Computed values

non-crystalline InGaZnO4 formed by cooling at 270 kelvin per picosecond, Zn atom (bonded to 5 O; 3.85 Å from the defect) at an O vacancy holding one H (charge +1; as H on metal; the missing O was bonded to 2 In and 1 Zn; nearest metals Zn at 1.9 Å, In at 2.1 Å, In at 2.3 Å, Ga at 3.2 Å and Ga at 3.3 Å)
functional: LAK on r²SCAN geometries
remark: such values missed their lab check; a learned potential made the glass
⁶⁷Zn quadrupole coupling constant (C_Q): 34.2 MHz

amorphous In-Zn oxide (In:Zn = 1:3), Zn atom (bonded to 4 O; 3.91 Å from the defect) at an O vacancy holding one H (charge -1; as H on metal; the missing O was bonded to 1 In and 3 Zn; nearest metals Zn at 1.9 Å, Zn at 2.0 Å, Zn at 2.1 Å, In at 2.1 Å and Zn at 3.0 Å)
functional: LAK on r²SCAN geometries
remark: such values missed their lab check; a learned potential made the glass; it may ionize in a larger cell; metals trap two of the electrons, and in HSE06 such forms are almost never as stable as charge +1
⁶⁷Zn quadrupole coupling constant (C_Q): 34.2 MHz

amorphous In-Ga-Zn oxide (In:Ga:Zn = 3:1:2), Zn atom (bonded to 4 O at 1.92 to 2.14 Å), defect-free, quenched sample 5
functional: r²SCAN with semicore states
remark: such values missed their lab check; a learned potential made the glass
⁶⁷Zn quadrupole coupling constant (C_Q): 27.2 MHz

amorphous 2:2:1 indium-gallium-zinc oxide, Zn atom (bonded to 4 O; 2.60 Å from the defect) at interstitial H (charge +1; as a hydroxyl; nearest metals Ga at 2.5 Å, Zn at 2.6 Å, In at 2.8 Å, In at 2.8 Å and In at 3.0 Å)
functional: r2SCAN
remark: such values missed their lab check; a learned potential made the glass
⁶⁷Zn quadrupole coupling constant (C_Q): -19.2 MHz
quadrupolar asymmetry parameter ηQ: 0.38

amorphous 1:1:2 indium-gallium-zinc oxide, Zn atom (bonded to 4 O; 3.90 Å from the defect) at interstitial H (charge -1; as a hydroxyl; nearest metals Zn at 2.5 Å, Zn at 2.6 Å, Ga at 2.9 Å, In at 3.4 Å and Ga at 3.5 Å)
functional: r2SCAN
remark: such values missed their lab check; a learned potential made the glass; metals trap two of the electrons, and in HSE06 such forms are almost never as stable as charge +1
⁶⁷Zn quadrupole coupling constant (C_Q): 23.3 MHz
quadrupolar asymmetry parameter ηQ: 0.62

amorphous In-Ga-Zn oxide (In:Ga:Zn = 1:1:4), Zn atom (bonded to 4 O; 3.87 Å from the defect) (the higher in coupling of 2 such) at an O vacancy holding two H (charge 0; as two H on metals; the missing O was bonded to 1 Ga and 2 Zn; nearest metals Zn at 1.8 Å, Zn at 1.9 Å, Ga at 2.4 Å, Zn at 3.3 Å and Ga at 3.3 Å)
functional: LAK on r²SCAN geometries
remark: such values missed their lab check; a learned potential made the glass
⁶⁷Zn quadrupole coupling constant (C_Q): 23.0 MHz

amorphous indium-zinc oxide (1:1 In:Zn), Zn atom (bonded to 4 O at 1.97 to 2.05 Å), non-defective cell, melt-quench realization 1
functional: r2SCAN
remark: such values missed their lab check; a learned potential made the glass
⁶⁷Zn quadrupole coupling constant (C_Q): 29.5 MHz
quadrupolar asymmetry parameter ηQ: 0.44